Simulation summary

amorphous In-Ga-Zn oxide (In:Ga:Zn = 3:2:1), O atom (bonded to 3 Ga; 2.68 Å from the defect) at an O vacancy with one H 6.8 Å away (charge +1; as H on metal; the missing O was bonded to 2 In, 1 Ga and 1 Zn; the metals nearest to the vacant site are Zn at 1.9 Å, In at 1.9 Å, Ga at 2.3 Å, In at 2.5 Å and In at 3.4 Å)
functional: DFT-r2SCAN
remark: not checked against measurements; a learned potential made the glass; includes a lasting rearrangement of the glass; without the cell's charged background, about 0.2 eV higher per unit of positive charge; with the core hole its sign may differ
initial-state O 1s core-level shift (CLS) from the mean O binding energy in the defect-free film: 0.55 eV
initial-state O 1s core-level binding energy shift relative to the same atom in the defect-free structure: 0.13 eV